Mg2SO in Cmmm, +3.6% shear strain between [010] and [100]; r2SCAN+D3(BJ)-ATM; energy relative to the unstrained cell 0.984 meV/atom; shear stress 0.516 GPa
orthorhombic Sr2IrRuFe2Pb4 in No. 21; PET-OMat-S (machine-learned potential) (remark: without LO-TO splitting); highest zone-center phonon 183 cm-1
tetragonal CaHfSb in No. 129; OFR2; density of states within about 0.2 eV of the Fermi level 0.337 states/eV per atom
triclinic WSCl4 in No. 2, at 1.5 gigapascals; r2SCAN; calculated band gap 1.92 eV
hexagonal Li2Be2PAs in No. 187; PBEsol; elastic Debye temperature 537.5 K
La2SeSCl2 in Pmn21; r2SCAN+D4; static dielectric constant 19.4
MgSb2F12 in P-1; HSE06+D3(BJ); electron effective mass 0.77 m_e
monoclinic ZnCd3STe3 in No. 8; Stillinger-Weber (force field); bulk modulus 51 GPa
TiNb3W2Al2 in I4mm; optB88-vdW (remark: doubtful: it includes the strain energy of another functional's geometry); formation energy -0.18 eV/atom
rhombohedral CdAl2S4 in No. 166; RPA@r2SCAN; formation energy -1.21 eV/atom
rhombohedral NaBe4As3 in No. 166; PBEsol; lattice constant a 3.758 Å; lattice constant c 31.04 Å; density 3.724 g/cm³; mean distance to the nearest neighbour 2.315 Å
tetragonal Fe2Rh6AlGa3 in No. 107; PBEsol; energy of mixing from FeRh3Al2 and FeRh3Ga2 in the P4/mmm structure -0.238 meV/atom; Poisson's ratio (Hill average) 0.329; longitudinal speed of sound in a polycrystal 5.707 km/s; transverse speed of sound in a polycrystal 2.880 km/s; elastic Debye temperature 406.9 K
MoSi2-type Ti2Zn in I4/mmm; HSE06; volume 16.2 Å³/atom
trigonal Sb5AlN3P3 in No. 156; PET-OMat-S (machine-learned potential) (remark: without LO-TO splitting); highest zone-center phonon 625 cm-1
orthorhombic NbCu in No. 63; PBEsol; longitudinal speed of sound in a polycrystal 5.208 km/s; transverse speed of sound in a polycrystal 2.287 km/s; elastic Debye temperature 315.1 K
hexagonal ZrZn2 in No. 194; vdW-DF3-opt2; formation energy -0.26 eV/atom [experimental value: ZrZn2 (Fd-3m): formation enthalpy -148 kJ/mol (298 K)]